WRh2 [Cmcm, #63]
functional: SevenNet-0 (machine-learned potential)
bulk elastic modulus: 300 GPa

Sc4InGaS2 [P-6m2, #187], 1 + 1 superlattice
functional: HSE06
remark: doubtful: it includes the strain energy of another functional's geometry
E_form: -1.29 eV per atom

Hf4Ir3Rh3 [Cmmm, #65], 1 + 1 superlattice
functional: r²SCAN
DOS within ~0.4 eV of EF: 0.662 states/eV per atom

CsScO2 [R-3m]
functional: SevenNet-0 (machine-learned potential)
modulus of rigidity (Hill average): 52.15 GPa
E_Hill: 133.2 GPa
elastic constant C11: 204.2 GPa
elastic constant C12: 75.26 GPa
elastic constant C13: 41.12 GPa
elastic constant C33: 181.2 GPa

Co4Ni4N [I4/mmm, #139], 1 + 1 superlattice
functional: PBEsol+DMFT
computed electronic band gap: 0.00 eV

Rh4Ni [I4/mmm]
functional: PBEsol
E_form: 0.02 eV per atom

Ca2Ni3CuSiGe [P3m1, #156], 1 + 1 superlattice
functional: HSE06
cell volume per atom: 17.4 Å^3/atom

Nb6AlSb [Pm-3, #200], 1 + 1 superlattice
functional: HSE06
remark: doubtful: it includes the strain energy of another functional's geometry
E_form: -0.34 eV per atom

B2 RhGa [Pm-3m, #221]
functional: MS2
computed electronic band gap: 0.00 eV

HfVSe4 [P-3m1], 1 + 1 superlattice
functional: r2SCAN+D3(BJ)
DOS within ~0.4 eV of EF: 0.397 states/eV per atom
electron spin polarization in an energy window around EF: 73.33 %
largest single-site spin moment (m_max): 1.450 μ_B

TlCuO2 [P63/mmc, #194]
functional: MACE-MPA-0 (machine-learned potential)
E_form: -0.72 eV per atom

CdAs2 [I4122, #98]
functional: HSE06
computed electronic band gap: 1.00 eV
lab value: band gap 1.0 eV (approximate value, crystalline)

Ir3Co [I4/mmm, #139]
functional: PBEsol
cell parameter a: 3.745 angstrom
c-axis lattice parameter: 7.513 angstrom
volumetric mass density: 20.03 g/cc
average nearest-neighbor distance: 2.648 angstrom
mean nearest-neighbour (NN) distance of iridium for a coordination number of 12: 2.651 angstrom

KAu2As [I-42d]
functional: PET-OMat-S (machine-learned potential)
elastic constant C44: 3.46 GPa
highest Γ-point phonon frequency of the simulation cell: 282.3 1/cm
Poisson's ratio (Voigt–Reuss–Hill average): 0.423
polycrystalline P-wave velocity: 2.158 km s⁻¹
isotropic aggregate VS: 0.788 km s⁻¹
Debye characteristic temperature from elastic data: 82.21 K

HfTiInGa [P4mm, #99]
functional: r2SCAN+SOC
cell volume per atom: 18.4 Å^3/atom

Zr4NiCo [I422, #97]
functional: r²SCAN
DOS within ~0.4 eV of EF: 1.135 states/eV per atom

AgPtCu2 [P2/m, #10], 1 + 1 superlattice
functional: r²SCAN
DOS within ~0.4 eV of EF: 0.342 states/eV per atom

CaMgLa2Ga8 [P-4m2], 2 + 2 superlattice
functional: PBEsol
DOS within ~0.4 eV of EF: 0.568 states/eV per atom

BaSrAu2As2 [P-6m2, #187], 2 + 2 superlattice
functional: PBEsol
modulus of rigidity (Hill average): 34.70 GPa
E_Hill: 87.63 GPa
Poisson's ratio (Voigt–Reuss–Hill average): 0.263
polycrystalline P-wave velocity: 3.595 km s⁻¹
isotropic aggregate VS: 2.040 km s⁻¹
Debye characteristic temperature from elastic data: 229.4 K

Rh10SnPb [Cmmm], 2 + 2 superlattice
functional: PBEsol
E_form: -0.04 eV per atom

IrCoGe [P4/nmm, #129]
functional: WC
magnetic moment: 0.43 μB per atom

YSiGe [P6/mmm, #191], 1 + 1 superlattice
functional: r2SCAN+D3(BJ)+SOC
E_form: -0.56 eV per atom

MgIrRuCoC [Pmmm, #47], 1 + 1 superlattice
functional: HSE06
DOS within ~0.4 eV of EF: 0.342 states/eV per atom

LiCuAl2Se2S2 [P-4, #81], 2 + 2 superlattice
functional: PBEsol
computed electronic band gap: 2.00 eV

VCrGaC [P-3m1, #164]
functional: r²SCAN
cell volume per atom: 11.4 Å^3/atom

Hf2Zr2RuRh3 [Amm2], 1 + 1 superlattice
functional: PET-OMat-S (machine-learned potential)
modulus of rigidity (Hill average): 58.13 GPa
E_Hill: 156.7 GPa
highest Γ-point phonon frequency of the simulation cell: 211.9 1/cm
Poisson's ratio (Voigt–Reuss–Hill average): 0.348
polycrystalline P-wave velocity: 4.764 km s⁻¹
isotropic aggregate VS: 2.299 km s⁻¹

ordered InSe0.5S0.5 [P4/mmm, #123], 1 + 1 superlattice
functional: HSE06
cell volume per atom: 23.7 Å^3/atom

FePtNiCu [I-4m2, #119]
functional: MS1
E_form: -0.22 eV per atom

Au4In4BiSb [P-3m1, #164], 1 + 1 superlattice
functional: r²SCAN
DOS within ~0.4 eV of EF: 0.395 states/eV per atom

CrFePt2 [Pmm2, #25]
functional: LDA
remark: not the ground state
DOS within ~0.4 eV of EF: 1.258 states/eV per atom
electron spin polarization in an energy window around EF: -2.53 %
largest single-site spin moment (m_max): 3.124 μ_B

VZnAl2 [I-4m2, #119]
functional: MS-PBEl
remark: doubtful: it includes the strain energy of another functional's geometry
E_form: -0.19 eV per atom

V4Cr [R-3m, #166]
functional: SCAN
remark: doubtful: it includes the strain energy of another functional's geometry
E_form: -0.04 eV per atom